DFT results

We ran r²SCAN on tetragonal AgPd7Te2 [I4/mmm] and found that its number of 4d electrons per palladium atom in filled states is 9.3, its EF-referenced center of mass of the occupied Pd 4d partial DOS is -2.76 eV, its number of 4d electrons per silver atom in filled states is 9.9, its EF-referenced center of mass of the occupied Ag 4d partial DOS is -4.11 eV, its number of 5s electrons per tellurium atom in filled states is 1.7 and its EF-referenced center of mass of the occupied Te 5s partial DOS is -12.73 eV.
We ran r²SCAN on BaFeIrAs2 [I-4m2] and found that its number of 4s electrons per arsenic atom in filled states is 1.7, its EF-referenced center of mass of the occupied As 4s partial DOS is -11.89 eV, its number of 4p electrons per arsenic atom in filled states is 4.0 and its EF-referenced center of mass of the occupied As 4p partial DOS is -4.14 eV.
When hexagonal gallium(III) phosphide is calculated with r²SCAN, the number of 4s electrons per gallium atom in filled states is 1.0, the occupied Ga 4s band center relative to the valence band maximum is -7.30 eV, the number of 4p electrons per gallium atom in filled states is 1.9, the number of 3p electrons per phosphorus atom in filled states is 3.7 and the occupied P 3p band center relative to the valence band maximum is -3.17 eV.
When orthorhombic TaZrB2 [Amm2] is calculated with r²SCAN, the number of 4d electrons per zirconium atom in filled states is 3.0, the EF-referenced center of mass of the occupied Zr 4d partial DOS is -2.35 eV, the number of 5d electrons per tantalum atom in filled states is 3.8, the EF-referenced center of mass of the occupied Ta 5d partial DOS is -2.41 eV, the number of 2p electrons per boron atom in filled states is 2.5 and the EF-referenced center of mass of the occupied B 2p partial DOS is -3.72 eV.
We ran r²SCAN on monoclinic Pt2LaBa3O9 [C2/c] and found that its number of 5p electrons per barium atom in filled states is 5.9, its EF-referenced center of mass of the occupied Ba 5p partial DOS is -11.69 eV, its number of 5d electrons per lanthanum atom in filled states is 1.4, its EF-referenced center of mass of the occupied La 5d partial DOS is -3.14 eV, its number of 4f electrons per lanthanum atom in filled states is 0.3 and its EF-referenced center of mass of the occupied La 4f partial DOS is -2.04 eV.
When FeZnGe4 [I4/mcm] is calculated with r²SCAN, the number of 4p electrons per germanium atom in filled states is 2.7 and the EF-referenced center of mass of the occupied Ge 4p partial DOS is -4.49 eV.
When PtZr6Br15 [Im-3m] is calculated with r²SCAN+rVV10, the number of 5d electrons per platinum atom in filled states is 8.6, the EF-referenced center of mass of the occupied Pt 5d partial DOS is -5.56 eV, the number of 4d electrons per zirconium atom in filled states is 2.6, the EF-referenced center of mass of the occupied Zr 4d partial DOS is -4.33 eV, the number of 4p electrons per bromine atom in filled states is 5.3 and the EF-referenced center of mass of the occupied Br 4p partial DOS is -4.99 eV.
We ran r²SCAN+rVV10 on cubic SnHgCs2Cl6 [Fm-3m] and found that its number of 5p electrons per cesium atom in filled states is 6.0, its occupied Cs 5p band center relative to the valence band maximum is -8.14 eV, its number of 5d electrons per mercury atom in filled states is 10, its occupied Hg 5d band center relative to the valence band maximum is -6.79 eV, its number of 5s electrons per tin atom in filled states is 1.9 and its occupied Sn 5s band center relative to the valence band maximum is -5.23 eV.
We ran r²SCAN on Ruddlesden-Popper Zn2K3F7 and found that its number of 3p electrons per potassium atom in filled states is 6.0, its occupied K 3p band center relative to the valence band maximum is -10.87 eV, its number of 3d electrons per zinc atom in filled states is 10, its occupied Zn 3d band center relative to the valence band maximum is -3.24 eV, its number of 2p electrons per fluorine atom in filled states is 5.8 and its occupied F 2p band center relative to the valence band maximum is -2.54 eV.
When trigonal PdFe2Sr3O9 [P-3m1] is calculated with r²SCAN+U, the number of 3d electrons per iron atom in filled states is 5.6, the EF-referenced center of mass of the occupied Fe 3d partial DOS is -5.87 eV, the number of 4d electrons per palladium atom in filled states is 7.8, the EF-referenced center of mass of the occupied Pd 4d partial DOS is -4.02 eV, the number of 2p electrons per oxygen atom in filled states is 5.1 and the EF-referenced center of mass of the occupied O 2p partial DOS is -2.46 eV.
We ran r²SCAN on tetragonal Sn2La2Sr [P4/mbm] and found that its number of 5p electrons per tin atom in filled states is 3.2 and its EF-referenced center of mass of the occupied Sn 5p partial DOS is -1.46 eV.
We ran r²SCAN on monoclinic SnRh2Ba2 [C2/c] and found that its number of 5p electrons per barium atom in filled states is 5.9, its EF-referenced center of mass of the occupied Ba 5p partial DOS is -13.54 eV, its number of 4d electrons per rhodium atom in filled states is 8.7, its EF-referenced center of mass of the occupied Rh 4d partial DOS is -1.76 eV, its number of 5s electrons per tin atom in filled states is 1.6 and its EF-referenced center of mass of the occupied Sn 5s partial DOS is -7.45 eV.
When monoclinic PtLa6P2S3 [C2/m] is calculated with r²SCAN+rVV10, the number of 5d electrons per lanthanum atom in filled states is 2.0, the number of 4f electrons per lanthanum atom in filled states is 0.2, the EF-referenced center of mass of the occupied La 4f partial DOS is -2.65 eV, the number of 5d electrons per platinum atom in filled states is 8.9, the EF-referenced center of mass of the occupied Pt 5d partial DOS is -3.62 eV and the number of 3p electrons per phosphorus atom in filled states is 3.8.
When tetragonal RhCrV2 [P4/mmm] is calculated with r²SCAN, the number of 3d electrons per vanadium atom in filled states is 3.8, the EF-referenced center of mass of the occupied V 3d partial DOS is -2.17 eV, the number of 3d electrons per chromium atom in filled states is 5.2, the EF-referenced center of mass of the occupied Cr 3d partial DOS is -2.07 eV, the number of 4d electrons per rhodium atom in filled states is 8.3 and the EF-referenced center of mass of the occupied Rh 4d partial DOS is -3.63 eV.
We ran r²SCAN+rVV10 on tetragonal Bi2InBa7O2 [I4/mmm] and found that its number of 5p electrons per barium atom in filled states is 5.9, its EF-referenced center of mass of the occupied Ba 5p partial DOS is -14.16 eV, its number of 5s electrons per indium atom in filled states is 1.6, its EF-referenced center of mass of the occupied In 5s partial DOS is -4.76 eV, its number of 5p electrons per indium atom in filled states is 3.3 and its EF-referenced center of mass of the occupied In 5p partial DOS is -0.58 eV.
When AgV2O6 [C2/c] is calculated with r²SCAN, the number of 4d electrons per silver atom in filled states is 9.3, the occupied Ag 4d band center relative to the valence band maximum is -2.79 eV, the number of 3d electrons per vanadium atom in filled states is 2.9, the occupied V 3d band center relative to the valence band maximum is -3.75 eV, the number of 2p electrons per oxygen atom in filled states is 4.8 and the occupied O 2p band center relative to the valence band maximum is -2.88 eV.
When monoclinic C17H15CdNO6 [C2/c] is calculated with r²SCAN+rVV10, the number of 2p electrons per nitrogen atom in filled states is 3.7, the occupied N 2p band center relative to the valence band maximum is -4.24 eV, the number of 1s electrons per hydrogen atom in filled states is 0.7, the occupied H 1s band center relative to the valence band maximum is -5.36 eV, the number of 4d electrons per cadmium atom in filled states is 10 and the occupied Cd 4d band center relative to the valence band maximum is -6.06 eV.
We ran r²SCAN on tetragonal IrPrP [I41md] and found that its number of 5d electrons per praseodymium atom in filled states is 2.1, its EF-referenced center of mass of the occupied Pr 5d partial DOS is -2.92 eV, its number of 5d electrons per iridium atom in filled states is 8.1, its EF-referenced center of mass of the occupied Ir 5d partial DOS is -2.81 eV, its number of 3p electrons per phosphorus atom in filled states is 3.6 and its EF-referenced center of mass of the occupied P 3p partial DOS is -4.14 eV.
We ran r²SCAN on Hf2Ta3Ge4 [P21/c] and found that its number of 5d electrons per hafnium atom in filled states is 3.1, its EF-referenced center of mass of the occupied Hf 5d partial DOS is -3.02 eV, its number of 5d electrons per tantalum atom in filled states is 4.2, its EF-referenced center of mass of the occupied Ta 5d partial DOS is -3.09 eV, its number of 4s electrons per germanium atom in filled states is 1.2 and its EF-referenced center of mass of the occupied Ge 4s partial DOS is -10.22 eV.
We ran r²SCAN+rVV10 on monoclinic SnN2H6F4 [P21/c] and found that its number of 5s electrons per tin atom in filled states is 0.6, its occupied Sn 5s band center relative to the valence band maximum is -5.28 eV, its number of 5p electrons per tin atom in filled states is 0.8, its occupied Sn 5p band center relative to the valence band maximum is -2.63 eV, its number of 2p electrons per nitrogen atom in filled states is 4.3 and its occupied N 2p band center relative to the valence band maximum is -3.71 eV.
We ran r²SCAN on rhombohedral Rh3NiSr2 [R-3m] and found that its number of 3d electrons per nickel atom in filled states is 8.9, its EF-referenced center of mass of the occupied Ni 3d partial DOS is -1.53 eV, its number of 4d electrons per rhodium atom in filled states is 8.6 and its EF-referenced center of mass of the occupied Rh 4d partial DOS is -1.93 eV.
We ran r²SCAN on Ca6In5Bi [Cmmm] and found that its number of 6p electrons per bismuth atom in filled states is 4.4 and its EF-referenced center of mass of the occupied Bi 6p partial DOS is -2.42 eV.
We ran r²SCAN+rVV10 on triclinic AgI4 [P1] and found that its number of 4d electrons per silver atom in filled states is 9.9, its occupied Ag 4d band center relative to the valence band maximum is -3.02 eV, its number of 5p electrons per iodine atom in filled states is 5.1 and its occupied I 5p band center relative to the valence band maximum is -2.20 eV.
When tetragonal MgYLa2C [P4/mmm] is calculated with r²SCAN, the number of 5d electrons per lanthanum atom in filled states is 2.3, the EF-referenced center of mass of the occupied La 5d partial DOS is -1.25 eV, the number of 4f electrons per lanthanum atom in filled states is 0.1, the EF-referenced center of mass of the occupied La 4f partial DOS is -1.04 eV, the number of 4d electrons per yttrium atom in filled states is 1.9 and the number of 2p electrons per carbon atom in filled states is 3.3.